Simulation summary

amorphous TiO2 with 4.1 OH per nm² after the reaction O-H* + Ru(EtCp)(NC4H4) → O-Ru(EtCp)* + pyrrole, reaction Ru(EtCp)* + H2 → RuH* + EtCpH, 1.46 nm² cell | rev-vdW-DF2//r2SCAN+rVV10 (remark: not checked against measurements; one patch of a glass that a learned potential made) | reaction energy from the separated reactants to the separated products 1.75 eV
native cobalt oxide, modelled as wurtzite CoO(0001) with 5.7 bridging OH/nm², reaction MoO2Cl2 → MoO2Cl* + Cl* at a full inhibitor layer of aniline (bound by aniline + OH* → C6H6N* + H2O; 3.6 per nm²), 1.40 nm² cell | rev-vdW-DF2//r2SCAN+rVV10 (remark: not checked against measurements; this method nearly closes the oxide's gap) | reaction energy from the separated reactants to the adsorbed products -1.68 eV
pristine NiSi(010) in the Pnma setting, where b is the smallest lattice parameter, reaction Hf(NMe2)4 → Hf(NMe2)3* + NMe2* (Hf(NMe2)4 = tetrakis(dimethylamido)hafnium) at a full inhibitor layer of aniline (bound by aniline → C6H6N* + H*; 2.7 per nm²), less one molecule per cell,, 1.13 nm² cell | r2SCAN+rVV10 (remark: not checked against measurements; the slab has a lower form) | reaction energy from the separated reactants to the adsorbed products -1.40 eV
amorphous HfO2 with 6.7 OH per nm², reaction O-H* + Y(MeCp)3 → O-Y(MeCp)2* + MeCpH (Y(MeCp)3 = tris(methylcyclopentadienyl)yttrium) at a full inhibitor layer of butanethiol (bound by BuSH + OH* → C4H9S* + H2O; 3.3 per nm²), less one molecule per cell,, 1.19 nm² cell | ωB97M-V//r2SCAN+rVV10 (remark: not checked against measurements; one patch of a glass that a learned potential made) | reaction energy from the separated reactants to the adsorbed products -1.40 eV
amorphous WO3 with 4.1 OH per nm² (a model of tungsten's native oxide), carrying the product of O-H* + Ru(EtCp)(dmpd) → O-Ru(EtCp)* + Hdmpd, reaction Ru(EtCp)* + H2 → RuH* + EtCpH, 1.46 nm² cell | r2SCAN+rVV10 (remark: not checked against measurements; a structure isn't fully relaxed; one patch of a glass that a learned potential made; the precursor's own reaction is doubtful) | reaction energy from the separated reactants to the separated products 3.63 eV | energy required to desorb the gaseous product 3.64 eV
bare NiAl(110) slab, reaction MoO2Cl2 → MoO2Cl* + Cl* at a full inhibitor layer of aniline (bound by aniline → C6H6N* + ½ H2; 4.3 per nm²), 0.92 nm² cell | r2SCAN+rVV10 (remark: not checked against measurements; other bonds change too; the inhibitors move aside, over an unknown barrier) | reaction energy from the separated reactants to the adsorbed products -0.63 eV
a-Al2O3 slab with 7.2 surface OH per nm², reaction SiH2Cl2 → SiH2Cl* + Cl* (with one of the surface's OH pulled off it and onto the Si, so that the unit has no bond to the surface), 1.11 nm² cell | r2SCAN+rVV10 (remark: not checked against measurements; a product has no bond to the surface, and might desorb; one patch of a glass that a learned potential made; other bonds change too; the slab has a lower form) | reaction energy from the separated reactants to the adsorbed products -0.98 eV
Cu (110), bare, reaction C4H9S* → C4H9* + S* at a full inhibitor layer of butanethiol (bound by BuSH → C4H9S* + ½ H2; 5.6 per nm²), 1.08 nm² cell | optB88-vdW//r2SCAN+rVV10 (remark: r2SCAN+rVV10 missed its lab check on layers' densities and losses; a surface atom is also pulled from its site; other bonds change too; the products may lie far above their lowest places) | energy of reaction to the adsorbed products 0.34 eV
bare cubic TaN(100), distorted, reaction pyridine → C5H4N* + H* (by C-H scission, on the surface's metal atoms), 1.54 nm² cell | r2SCAN+rVV10 (remark: not checked against measurements; a structure isn't fully relaxed; its electronic state is in doubt; the ideal slab's distortion is peculiar to this cell) | annealed-surface reaction energy, separated reactants to adsorbed products -2.55 eV
a-SiO2 slab with 4.1 surface OH per nm², reaction O-[C3H9Si]* + Mn(iPr-amd)2 → O-Mn(iPr-amd)* + [C3H9Si]iPr-amd (Mn(iPr-amd)2 = bis(N,N'-diisopropylacetamidinato)manganese) at a full inhibitor layer of (dimethylamino)trimethylsilane (bound by SiMe3(NMe2) + H* → SiC3H9* + C2H7N; 2.8 per nm²), 1.45 nm² cell | optB88-vdW//r2SCAN+rVV10 (remark: not checked against measurements; one patch of a glass that a learned potential made; the slab has a lower form) | reaction energy from the separated reactants to the adsorbed products 0.85 eV | reaction energy from the separated reactants to the separated products 0.56 eV
Si(110) covered by a monolayer of hydrogen (one atom bound to each uppermost Si), reaction Ru(dmbd)(CO)3 → Ru(dmbd)(CO)2* + CO (Ru(dmbd)(CO)3 = tricarbonyl(2,3-dimethylbutadiene)ruthenium), 1.25 nm² cell | rev-vdW-DF2//r2SCAN+rVV10 (remark: not checked against measurements) | reaction energy from the separated reactants to the adsorbed products 0.77 eV | reaction energy from the separated reactants to the separated products 0.91 eV | energy required to desorb the gaseous product 0.14 eV
β-Si3N4(0001) terminated with 6.0 Cl/nm² and 6.0 NH/nm², reaction Ru(tmm)(CO)3 → Ru(tmm)(CO)2* + CO (Ru(tmm)(CO)3 = tricarbonyl(trimethylenemethane)ruthenium), 1.50 nm² cell | HSE06-D3(BJ)//r2SCAN+rVV10 (remark: not checked against measurements) | reaction energy from the separated reactants to the adsorbed products 1.10 eV | reaction energy from the separated reactants to the separated products 1.20 eV | energy required to desorb the gaseous product 0.10 eV